DFT results

TASK gives a (100)-oriented surface of tetragonal Au5GaSr (I-4m2, No. 119) (7.1 Å film) an electron work function of 4.15 eV.

HSE06 gives a (110)-oriented surface of cubic O2Pa (Fm-3m, No. 225) (9.5 Å film) an electron work function of 2.36 eV.

r2SCAN gives a (110) thin film of CaPtZn3 (about 10 Å thick ({112} on the underlying tetragonal axes), with Li for the outermost Ca) an electron work function of 4.29 eV.

PBEsol gives a (010)-oriented surface of orthorhombic C2V3 (Cmcm, No. 63) (9.3 Å film) an electron work function of 4.67 eV.